Calculated properties

| Compound | Symmetry | Case | Functional | Remark | Result |
|---|---|---|---|---|---|
| tetragonal ordered Cd0.2Zn0.8Se | I-4m2 | selenium-on-cadmium antisite defect, optimal growth conditions for forming the defect | r2SCAN with HSE06 band edges | - | formation energy with Fermi level at valence band top (charge +2) 0.84 eV; formation energy with Fermi level at valence band top (charge +1) 0.91 eV; formation energy with Fermi level at valence band top (charge 0) 1.40 eV; formation energy with Fermi level at valence band top (charge -1) 3.10 eV; formation energy with Fermi level at valence band top (charge -2) 4.82 eV |
| monoclinic hafnium dioxide | - | interstitial copper atom, optimal growth conditions for forming the defect | r2SCAN with HSE06 band edges | further charges may be stable | formation energy with Fermi level at valence band top (charge +3) -3.40 eV; formation energy with Fermi level at valence band top (charge +2) -2.49 eV; formation energy with Fermi level at valence band top (charge +1) -0.20 eV; formation energy with Fermi level at valence band top (charge 0) 4.60 eV; formation energy with Fermi level at valence band top (charge -1) 9.14 eV |
| cubic Ag7PS6 | P213 | silver vacancy, 12b (0.02 0.35 0.32), allowed μ_i giving the lowest defect E_form | r2SCAN with HSE06 band edges | - | formation energy with Fermi level at valence band top (charge 0) 1.04 eV; formation energy with Fermi level at valence band top (charge -1) 1.16 eV |
| chernovite (yttrium orthoarsenate) | - | interstitial hydrogen atom, optimal growth conditions for forming the defect | r2SCAN with HSE06 band edges | - | formation energy with Fermi level at valence band top (charge +1) -2.15 eV; formation energy with Fermi level at valence band top (charge 0) 2.12 eV; formation energy with Fermi level at valence band top (charge -1) 6.06 eV |